Simulation summary

Langmuir–Hinshelwood step cyclo[C(CHCH)CHCHCHCH](a) + O(a) → cyclo[C(CCH)CHCHCHCH](a) + OH(a) over Mo(110) by harmonic transition-state theory on RPBE//rev-vdW-DF2 → log10 of the forward rate constant in s⁻¹ at 200 °C, per site at unit coverages -5.7, log10 of the forward rate constant in s⁻¹ at 300 °C, per site at unit coverages -2.4, log10 of the forward rate constant in s⁻¹ at 400 °C, per site at unit coverages 0.0, log10 of the site-normalized backward rate constant in s⁻¹ at unit coverages, 300 °C 3.9
the reaction Ru(dmbd)(CO)3* → Ru(dmbd)(CO)2* + CO* on Ru(0001) precovered with 10.1 H per nm², 1.59 nm² cell, dmbd: 2,3-dimethylbutadiene by harmonic transition-state theory on RPBE//rev-vdW-DF2 (remark: the search may have missed a lower arrangement of the layer; may be too fast, as any rise to the separated fragments isn't counted) → lg(k_fwd/s⁻¹) at 200 °C 13.0, lg(k_fwd/s⁻¹) at 300 °C 13.1, lg(k_fwd/s⁻¹) at 400 °C 13.1, log10 γ (reaction probability per gas-phase collision with the surface, no blocking by the layer, 300 °C) -4.8